Simulation summary

35 nm of Si with 2.35×10²⁰ cm⁻³ P on 7×10¹⁷ cm⁻³ B, after 0.001 s at 1210 °C by r²SCAN solubility by mass action in a pair-diffusion simulation -> activated dopant concentration at the surface 21.8 10¹⁹ cm⁻³